Calculated properties

Within SCAN, TiWCu2 (Pmm2) (remark: doubtful: it includes the strain energy of another functional's geometry) is found to have an enthalpy of formation of 0.26 eV per atom. Tl$_3$AsSe$_3$ (R3m, No. 160) was studied in DFT-PBE, where its enthalpy of formation equals -0.31 eV per atom. SiC (P$\bar{6}$m2, No. 187) was studied in DFT (LDA), where its enthalpy of formation equals 0.97 eV per atom. Experimentally, SiC (cubic, beta, F-43m) has a formation enthalpy of -65.3 kJ/mol (298.15 K). Within PET-OMat-S+D3(BJ) (machine-learned potential), Mo4Se5Te3 (P3m1) is found to have an enthalpy of formation of -0.51 eV per atom. Within DFT-r2SCAN, Sr$_2$HfPbO$_6$ (Fm$\bar{3}$m, No. 225) is found to have an enthalpy of formation of -2.79 eV per atom. Within MACE-MPA-0+D3(BJ) (machine-learned potential), Ba$_2$ZrPbO$_6$ (Fm$\bar{3}$m, No. 225) is found to have an enthalpy of formation of -2.71 eV per atom. Within PBE+D3(BJ), InB$_5$N$_4$P$_2$ (Cm, No. 8) is found to have an enthalpy of formation of -0.19 eV per atom. CuAu-ordered In$_{0.5}$Ga$_{0.5}$Sb was studied in revPBE, where its enthalpy of formation equals -0.15 eV per atom. In$_7$N$_5$As$_2$ (R3m, No. 160) was studied in DFT-PBE, where its enthalpy of formation equals 0.08 eV per atom. chalcopyrite CuAlSe$_2$ (I$\bar{4}$2d, No. 122) was studied in WC (remark: doubtful: it includes the strain energy of another functional's geometry), where its enthalpy of formation equals -0.60 eV per atom. Within PET-OMAD-S (machine-learned potential), Pb$_3$C$_2$Ge (P3m1, No. 156) is found to have an enthalpy of formation of 1.20 eV per atom. Within DFT-PBEsol, Si2GeO6 (C222) is found to have an enthalpy of formation of -2.43 eV per atom. Within r2SCAN+D4, SbAl5PAs5 (Cm) is found to have an enthalpy of formation of -0.40 eV per atom. Sc$_2$GeSiO$_7$ (Cm, No. 8) was studied in WC, where its enthalpy of formation equals -3.04 eV per atom. Within PET-OMat-S (machine-learned potential), Ti$_2$NiCu (P2$_1$/m, No. 11) is found to have an enthalpy of formation of -0.25 eV per atom. Within r2SCAN+D3(BJ), ordered Sr$_{0.5}$Ca$_{0.5}$O (P$\bar{6}$m2, No. 187) is found to have an enthalpy of formation of -3.01 eV per atom.